The point defect N_i in corundum (Al2O3) (charge -3) was studied in DFT (PBEsol), where its interatomic separation r(N-Al) for the 2 Al atoms closest to N equals 1.85 Å, its N–Al bond-stretching stiffness for each of the 2 Al atoms closest to N equals 10.8 eV/Å², its separation between nitrogen and its 3rd closest neighbouring aluminum atom equals 1.88 Å, its k_stretch(N–Al) for the 3rd nearest Al equals 8.7 eV/Å², its N–Al distance (4th nearest Al atom) equals 1.94 Å and its N–Al stretching force constant for the 4th nearest Al atom equals 5.5 eV/Å².